{"compound": "amorphous In-Ga mixed oxide with a molar In-to-Ga ratio of 1:5", "system": "O atom (bonded to 1 In and 2 Ga; 2.82 Å from the defect) at an O vacancy (charge +2; the missing O was bonded to 1 In and 2 Ga; nearest metals Ga at 2.5 Å, In at 2.7 Å, In at 3.4 Å, Ga at 3.6 Å and Ga at 3.7 Å)", "method": "DFT (r2SCAN)", "remark": "not checked against measurements; a learned potential made the glass; includes a lasting rearrangement of the glass; without the cell's charged background, about 0.2 eV higher per unit of positive charge; with the core hole its sign may differ", "O 1s binding energy shift in the initial-state approximation, relative to the O mean in the pristine film [eV]": -0.06, "initial-state oxygen 1s core-electron binding energy minus that of the same atom without the defect [eV]": -0.31}
{"compound": "amorphous In-Ga-Zn oxide (In:Ga:Zn = 2:3:1)", "system": "O atom (bonded to 2 In, 1 Ga and 1 Zn; 3.89 Å from the defect) at interstitial H (charge -1; as H on metal; nearest metals In at 1.9 Å, In at 2.0 Å, Ga at 3.0 Å, Ga at 3.2 Å and In at 3.4 Å)", "method": "DFT (r2SCAN)", "remark": "not checked against measurements; a learned potential made the glass; the structure isn't a minimum in HSE06; usually not the lowest form at this charge; without the cell's charged background, about 0.2 eV higher per unit of positive charge; with the core hole its sign may differ", "O 1s binding energy shift in the initial-state approximation, relative to the O mean in the pristine film [eV]": -0.05, "initial-state oxygen 1s core-electron binding energy minus that of the same atom without the defect [eV]": 0.12}
{"compound": "amorphous Ga-Zn mixed oxide with a molar Ga-to-Zn ratio of 2:1", "system": "O atom (bonded to 2 Ga and 1 Zn; 2.86 Å from the defect) at an O vacancy holding two H (charge 0; as two H on metals; the missing O was bonded to 3 Ga; nearest metals Ga at 1.8 Å, Ga at 2.1 Å, Ga at 2.2 Å, Zn at 3.4 Å and Ga at 3.5 Å)", "method": "DFT (r2SCAN)", "remark": "not checked against measurements; a learned potential made the glass; with the core hole its sign may differ", "O 1s binding energy shift in the initial-state approximation, relative to the O mean in the pristine film [eV]": 0.26, "initial-state oxygen 1s core-electron binding energy minus that of the same atom without the defect [eV]": 0.15}
{"compound": "In-Ga-Zn oxide (amorphous, 1:4:1 metal atomic ratio)", "system": "O atom (bonded to 1 In, 1 Ga and 2 Zn; 3.07 Å from the defect) at interstitial H (charge -1; as H on metal; nearest metals In at 1.7 Å, Ga at 2.6 Å, In at 2.7 Å, Ga at 2.8 Å and Zn at 2.8 Å)", "method": "DFT (r2SCAN)", "remark": "not checked against measurements; a learned potential made the glass; usually not the lowest form at this charge; without the cell's charged background, about 0.2 eV higher per unit of positive charge; with the core hole its sign may differ", "O 1s binding energy shift in the initial-state approximation, relative to the O mean in the pristine film [eV]": -0.21, "initial-state oxygen 1s core-electron binding energy minus that of the same atom without the defect [eV]": -0.04}
{"compound": "In-Ga-Zn oxide (amorphous, 5:1:6 metal atomic ratio)", "system": "O atom (bonded to 2 In and 2 Zn; 3.06 Å from the defect) at an O vacancy holding one H (charge +1; as H on metal; the missing O was bonded to 4 Zn; nearest metals Zn at 1.9 Å, Zn at 1.9 Å, Zn at 1.9 Å, Zn at 2.2 Å and Ga at 3.4 Å)", "method": "DFT (r2SCAN)", "remark": "not checked against measurements; a learned potential made the glass; without the cell's charged background, about 0.2 eV higher per unit of positive charge; with the core hole its sign may differ", "O 1s binding energy shift in the initial-state approximation, relative to the O mean in the pristine film [eV]": 0.18, "initial-state oxygen 1s core-electron binding energy minus that of the same atom without the defect [eV]": 0.04}
{"compound": "In-Ga-Zn oxide (amorphous, 1:3:6 metal atomic ratio)", "system": "O atom (bonded to 1 In, 1 Ga and 1 Zn; 2.70 Å from the defect) at interstitial H (charge -1; as H on metal; nearest metals Zn at 1.7 Å, Ga at 1.9 Å, Ga at 2.8 Å, In at 2.8 Å and Zn at 2.9 Å)", "method": "DFT (r2SCAN)", "remark": "not checked against measurements; a learned potential made the glass; usually not the lowest form at this charge; without the cell's charged background, about 0.2 eV higher per unit of positive charge; with the core hole its sign may differ", "O 1s binding energy shift in the initial-state approximation, relative to the O mean in the pristine film [eV]": -0.21, "initial-state oxygen 1s core-electron binding energy minus that of the same atom without the defect [eV]": 0.06}
{"compound": "amorphous InGaZnO4", "system": "O atom (bonded to 1 Ga and 2 Zn; 2.70 Å from the defect) at interstitial H (charge +1; as a hydroxyl; nearest metals Ga at 2.6 Å, In at 2.7 Å, In at 2.7 Å, Ga at 3.0 Å and Zn at 3.4 Å)", "method": "DFT (r2SCAN)", "remark": "not checked against measurements; a learned potential made the glass; includes a lasting rearrangement of the glass; without the cell's charged background, about 0.2 eV higher per unit of positive charge; with the core hole its sign may differ", "O 1s binding energy shift in the initial-state approximation, relative to the O mean in the pristine film [eV]": -0.56, "initial-state oxygen 1s core-electron binding energy minus that of the same atom without the defect [eV]": -0.10}
{"compound": "amorphous Ga-Zn mixed oxide with a molar Ga-to-Zn ratio of 1:1", "system": "O atom (bonded to 1 Ga and 3 Zn; 3.98 Å from the defect) at an O vacancy holding two H (charge 0; as two H on metals; the missing O was bonded to 2 Ga and 1 Zn; nearest metals Ga at 1.7 Å, Ga at 2.9 Å, Ga at 3.1 Å, Zn at 3.6 Å and Ga at 3.7 Å)", "method": "DFT (r2SCAN)", "remark": "not checked against measurements; a learned potential made the glass; includes a lasting rearrangement of the glass; with the core hole its sign may differ", "O 1s binding energy shift in the initial-state approximation, relative to the O mean in the pristine film [eV]": 0.18, "initial-state oxygen 1s core-electron binding energy minus that of the same atom without the defect [eV]": 0.00}